Simulation summary

Formula	Case	Method	Remark	Result
cleavage of one Al–Cl bond in adsorbed Al(CH3CH(CH2)CH3)Cl2 to give adsorbed Al(CH3CH(CH2)CH3)Cl and Cl on Al-terminated Ni2Al3(10-11)	-	harmonic transition-state theory on optB88-vdW//rev-vdW-DF2	the same calculation in rev-vdW-DF2 missed its lab check on barriers	200 °C forward rate constant, log10(k/s⁻¹) 9.0; 300 °C forward rate constant, log10(k/s⁻¹) 9.7; 400 °C forward rate constant, log10(k/s⁻¹) 10.2; log10 kb (s⁻¹ per site, unit coverages) at 300 °C 11.0; log10 of the reactive sticking coefficient at 300 °C 0.0
the reaction Ir(Cp)* + O* → Ir(cyclo[CCHCHCHCH])* + OH* on Ir(100)	-	harmonic transition-state theory on r2SCAN+rVV10//rev-vdW-DF2	the same calculation in rev-vdW-DF2 missed its lab check on barriers	200 °C forward rate constant per site at unit coverages, log10(k/s⁻¹) -2.4; 300 °C forward rate constant per site at unit coverages, log10(k/s⁻¹) 0.2; 400 °C forward rate constant per site at unit coverages, log10(k/s⁻¹) 1.9
reaction Rh(CH2CHCHCH2)(Cp)* + O* → Rh(CH2CHCCH2)(Cp)* + OH* on Rh(211) precovered with 7.9 O per nm²	1.78 nm² surface supercell	harmonic transition-state theory on RPBE//rev-vdW-DF2	the layer rearranges into a higher form than its reference, and a lower one may exist; the barrier may be too high, as the path starts above the reactants' lowest state; may be too fast, as any rise to the separated fragments isn't counted	200 °C forward rate constant per site at unit coverages, log10(k/s⁻¹) -5.5; 300 °C forward rate constant per site at unit coverages, log10(k/s⁻¹) -2.2; 400 °C forward rate constant per site at unit coverages, log10(k/s⁻¹) 0.1
adsorbed C2H4 → adsorbed CH2CH + adsorbed H on η2-CuAl(001) with Al/Cu termination, lattice axes labelled so that b < c < a	-	harmonic transition-state theory on optB88-vdW//rev-vdW-DF2	the same calculation in rev-vdW-DF2 missed its lab check on barriers	200 °C forward rate constant, log10(k/s⁻¹) 0.5; 300 °C forward rate constant, log10(k/s⁻¹) 2.7; 400 °C forward rate constant, log10(k/s⁻¹) 4.3; log10 kb (s⁻¹ per site, unit coverages) at 300 °C 8.0; log10 of the reactive sticking coefficient at 300 °C -1.5
reaction TaH2Cp2* → TaH2(Cp)* + (Cp)* on N-terminated ε-TaN(10-11)	-	harmonic transition-state theory on optB88-vdW//rev-vdW-DF2	the same calculation in rev-vdW-DF2 missed its lab check on barriers; an adsorbate's ring lies on the surface, and has nearly left its metal	200 °C forward rate constant, log10(k/s⁻¹) 10.0; 300 °C forward rate constant, log10(k/s⁻¹) 10.6; 400 °C forward rate constant, log10(k/s⁻¹) 11.1
SiCHCH2* → CH2CH* + Si* on θ-CuAl2(101) (Al/Cu-terminated)	-	harmonic transition-state theory on RPBE//rev-vdW-DF2	-	200 °C forward rate constant, log10(k/s⁻¹) 5.1; 300 °C forward rate constant, log10(k/s⁻¹) 6.5; 400 °C forward rate constant, log10(k/s⁻¹) 7.5; log10 kb (s⁻¹ per site, unit coverages) at 300 °C 3.5
surface reaction SiH2Cl2(ads) → SiH2Cl(ads) + Cl(ads) on Ni/Si-terminated NiSi(111) initially covered with CO at 8.6 per nm²	1.16 nm² surface supercell	harmonic transition-state theory on rev-vdW-DF2	this method missed its lab check on clean surfaces' barriers; the surface itself rearranges; the barrier may be too high, as the path starts above the reactants' lowest state; the layer rearranges into a higher form than its reference, and a lower one may exist	200 °C forward rate constant, log10(k/s⁻¹) -19.8; 300 °C forward rate constant, log10(k/s⁻¹) -14.3; 400 °C forward rate constant, log10(k/s⁻¹) -10.5
reaction AlCl2F* → AlCl2* + F* on Al/Ir-terminated IrAl(110) precovered with 11.7 F per nm²	1.02 nm² surface supercell	harmonic transition-state theory on r2SCAN+rVV10//rev-vdW-DF2	the same calculation in rev-vdW-DF2 missed its lab check on clean surfaces' barriers; the surface itself rearranges; an adsorbed state may be short-lived; the layer has a lower arrangement that the search missed; the layer rearranges into a higher form than its reference, and a lower one may exist; may include a further rebuilding of the surface; only an estimate, as no saddle converged; may be too fast, as any rise to the separated fragments isn't counted	200 °C forward rate constant, log10(k/s⁻¹) -4.0; 300 °C forward rate constant, log10(k/s⁻¹) -1.0; 400 °C forward rate constant, log10(k/s⁻¹) 1.2
CH3CH2I* → CH2CH2I* + H* on Ru(0001) precovered with 2.9 PF3/nm²	1.02 nm² surface supercell	harmonic transition-state theory on optB88-vdW//rev-vdW-DF2	the same calculation in rev-vdW-DF2 missed its lab check on clean surfaces' barriers	200 °C forward rate constant, log10(k/s⁻¹) 2.5; 300 °C forward rate constant, log10(k/s⁻¹) 4.2; 400 °C forward rate constant, log10(k/s⁻¹) 5.4
the reaction MoO2Br2* → MoO2Br* + Br* on Si-terminated Mo5Si3(110)	-	harmonic transition-state theory on r2SCAN+rVV10//rev-vdW-DF2	the same calculation in rev-vdW-DF2 missed its lab check on barriers; the barrier may be too low, as DFT didn't follow the whole path; it probably has a faster way to split	200 °C forward rate constant, log10(k/s⁻¹) 7.1; 300 °C forward rate constant, log10(k/s⁻¹) 8.2; 400 °C forward rate constant, log10(k/s⁻¹) 9.0; log10 kb (s⁻¹ per site, unit coverages) at 300 °C 1.2; log10 of the reactive sticking coefficient at 300 °C 0.0
reaction Ni(tmeda)Cl2* → Ni(CH3N(CH3)CH2CHN(CH3)CH3)Cl2* + H* on Al/Ni-terminated NiAl(110) precovered with 7.3 CH3 per nm²	1.64 nm² cell, tmeda: tetramethylethylenediamine	harmonic transition-state theory on RPBE//rev-vdW-DF2	may be too fast, as any rise to the separated fragments isn't counted; may be bound too weakly, as this method favours another spin; the reactant is unbound in this method, so this means little	200 °C forward rate constant, log10(k/s⁻¹) -14.8; 300 °C forward rate constant, log10(k/s⁻¹) -9.8; 400 °C forward rate constant, log10(k/s⁻¹) -6.4
reaction TiCpCl3* → TiCl3* + (Cp)* on Al-terminated Al3Ti(110) precovered with 2.9 CH3CH(CH2)CH3 per nm²	1.4 nm² surface supercell	harmonic transition-state theory on rev-vdW-DF2	this method missed its lab check on clean surfaces' barriers; the program warned about an electronic state; the barrier may be too high, as the path starts above the reactants' lowest state; the layer rearranges into a higher form than its reference, and a lower one may exist; the search may have missed a lower arrangement of the layer; may be too fast, as any rise to the separated fragments isn't counted	200 °C forward rate constant, log10(k/s⁻¹) -5.7; 300 °C forward rate constant, log10(k/s⁻¹) -2.6; 400 °C forward rate constant, log10(k/s⁻¹) -0.4